- Ta$_2$W (10$\bar{1}$0) surface (space group P$\bar{3}$m1), 7.9 Å film: optB88-vdW DOS within ~0.2 eV of E$_F$ 1.220 states/eV per atom
- LuSeO$_3$F (space group P2$_1$/m): r²SCAN V/N 16.0 Å³ per atom
- Rb$_2$InBiBr$_4$Cl$_2$ (space group P1): HSE06 mean nearest-neighbour (NN) separation for bromine 2.873 angstrom
- RhPt$_4$ (space group R$\bar{3}$m): SOGGA (remark: doubtful: it includes the strain energy of another functional's geometry) formation energy per atom 0.01 eV per atom
- Zr$_3$Pd$_2$Zn (space group P4mm), neutral Pd vacancy (13-fold site), 24-atom cell, from the pure elements: r²SCAN E$_{form}$ 2.05 eV
- Mg$_3$Ir$_2$PtIn$_3$ (10$\bar{1}$0) surface (space group P$\bar{6}$2m), 6.6 Å film: vdW-DF-C09 (remark: doubtful) DOS within ~0.2 eV of E$_F$ 0.537 states/eV per atom
- orthorhombic YFeO3 (space group Pnma), (001) surface, 10.3 Å film: PBEsol mean nearest-neighbor separation 1.964 angstrom, vertical distance between the film's topmost and bottommost nuclei 9.606 angstrom, minimum atomic pair distance r$_{min}$ 1.852 angstrom
- Mn$_3$Co (space group P6$_3$/mmc), substitutional Fe impurity at the Mn site, 1 in 18: r²SCAN energy of substitution 0.14 eV